Calculated properties

formula	space group	functional	result
TiGaAl	I41/amd	r²SCAN	Ti 3d orbital occupancy per atom 3.1; titanium 3d band centre (filled states only, Fermi level at zero) -1.86 eV; Ga 4s orbital occupancy per atom 1.0; gallium 4s band centre (filled states only, Fermi level at zero) -7.13 eV; Ga 4p orbital occupancy per atom 2.3; gallium 4p band centre (filled states only, Fermi level at zero) -3.71 eV
Sc2Rh5B4	Fmmm	r²SCAN	mean Bader basin volume V_Bader of Sc 11.3 Å^3; mean Bader basin volume V_Bader of Rh 16.8 Å^3; mean Bader basin volume V_Bader of B 8.5 Å^3
hexagonal CeRhSn	P-62m	r²SCAN	Vzz(Sn) 8.53 ×10²¹ V/m²; Sn quadrupolar asymmetry parameter ηQ 0.54
cubic SrIrP	P213	r²SCAN	unscreened free-electron (Drude) plasma energy 2.58 eV; ħω of the lowest plasmon 14.68 eV; solar absorptivity of the opaque material 51 %; visible transmittance T_vis at a film thickness of 10 nm 24 %; average interband contribution to Im(ε) in the 800–2500 nm range 22
La5Pd2Ga	I4/mcm	r²SCAN	width of the photon-energy range with hyperbolic dispersion 0.00 eV; average interband contribution to Im(ε) in the 800–2500 nm range 56
orthorhombic BaNiHfS3	Cmcm	r²SCAN	density of electronic states at εF 0.089 per eV per atom
cubic Zr3Ni20B6	Fm-3m	r²SCAN	Vzz(B) 0.16 ×10²¹ V/m²; B quadrupolar asymmetry parameter ηQ 0.00; B quadrupolar coupling magnitude 0.155 MHz; highest nuclear quadrupole resonance frequency of boron 0.078 MHz
monoclinic C15H11ClO4	P21	HSE06	computed Eg 3.74 eV
GdCo2B2	I4/mmm	r²SCAN	volume per atom 12.0 Å3/atom
monoclinic BaCrThN4	P21/m	HSE06	computed minimum direct band gap 2.93 eV; bandgap calculated with spin–orbit coupling (SOC) 2.67 eV; computed lowest direct bandgap including spin-orbit interaction 2.91 eV
rhombohedral K4Np3VTe8	R-3m	r2SCAN+rVV10	volume per atom 34.9 Å3/atom
orthorhombic RaLaZnAmO5	Fmmm	r²SCAN	μ0M 0.51 T